We ran transition-state theory on rev-vdW-DF2//r²SCAN+rVV10 on the reaction MoO2Cl2 → MoO2Cl* + Cl* at a full inhibitor layer of 1,2-ethanedithiol (bound by ethanedithiol → C2H5S2* + ½ H2; 3.4 per nm²), less one molecule per cell, on bare TiN(100) surface (surface cell area 1.78 nm², p = 10 Pa) (remark: not checked against measurements; an unconfirmed saddle; other bonds change too; the product can fall back, so it assumes a further step that takes 1 s; the reference layer relaxed to a lower form; with estimated vibrations) and found that its log₁₀ of the net reaction rate per surface site (s⁻¹) at 250 °C, side reactions ignored is 4.2, its log₁₀ of the net reaction rate per surface site (s⁻¹) at 400 °C, side reactions ignored is 4.0 and its log₁₀ of the net reaction rate per surface site (s⁻¹) at 550 °C, side reactions ignored is 3.5.
When the reaction Mo(C6H6)2 → Mo(C6H6)* + C6H6 on amorphous MoO3 with an OH density of 4.1 nm⁻², as a model of native Mo oxide (surface cell area 1.46 nm², p = 10 Pa) is calculated with transition-state theory on rev-vdW-DF2//r²SCAN+rVV10 (remark: this method missed its lab check on sticking probabilities; a higher saddle may lie on the way; a lower path may exist; a structure isn't fully relaxed; from a constrained structure, not a true saddle; its electronic state is in doubt; one patch of a glass that a learned potential made; other bonds change too; the path was followed in a higher electronic state; with estimated vibrations), the log₁₀ of the net reaction rate per surface site (s⁻¹) at 150 °C, side reactions ignored is 3.6, the log₁₀ of the net reaction rate per surface site (s⁻¹) at 250 °C, side reactions ignored is 4.2, the log₁₀ of the net reaction rate per surface site (s⁻¹) at 350 °C, side reactions ignored is 4.1 and the log₁₀ of the net reaction rate per surface site (s⁻¹) at 450 °C, side reactions ignored is 4.1.
We ran transition-state theory on rev-vdW-DF2//r²SCAN+rVV10 on the reaction Ru(dmbd)(CO)3 → Ru(dmbd)(CO)2* + CO* (Ru(dmbd)(CO)3 = tricarbonyl(2,3-dimethylbutadiene)ruthenium) on Ru(0001) precovered with one monolayer of H in threefold fcc hollows (surface cell area 1.01 nm², p = 10 Pa) (remark: this method missed its lab check on sticking probabilities; another reaction may be faster; the saddle may be that of another motion; with estimated vibrations) and found that its decadic logarithm of the rate coefficient in s⁻¹ for reaction out of the adsorbed state at 250 °C is 4.7.
We ran rev-vdW-DF2//r²SCAN+rVV10 on the reaction Ru(EtCp)2 → C14H17Ru* + H* (by C-H scission; Ru(EtCp)2 = bis(ethylcyclopentadienyl)ruthenium) at a full inhibitor layer of 1,3-diisopropylimidazol-2-ylidene (bound by IiPr → IiPr*; 1.3 per nm²) on bare Cu(111) (1.48 nm² cell) (remark: not checked against measurements) and found that its apparent activation energy relative to the separated reactants is 1.72 eV, its surface reaction barrier starting from the adsorbed state is 2.40 eV, its increase in TS energy caused by the inhibitor, relative to the uninhibited surface, each at its best site is 1.38 eV and its ΔE_rxn (separated reactants → adsorbed products) is 1.09 eV.